DFT results

## ScGeIO6 (P312)
r2SCAN results
remark: doubtful: the cell's symmetry or starting geometry may have kept it from a lower structure
mean electron mass: 0.72 m_e